First-principles data

[GAM] intermetallic MoCo₂Al in P4/mmm: D(E) averaged from about 0.4 eV below to about 0.4 eV above EF = 0.681 states/eV per atom
[DFT-PBEsol] Zn₂GeSi₂O₈ in C2/m, substitutional antimony on the silicon site (SbSi), Sb doping level: 16.7%: total magnetization of the cell = 0.926 μ_B, largest local magnetic moment (spin contribution) = 0.183 μ_B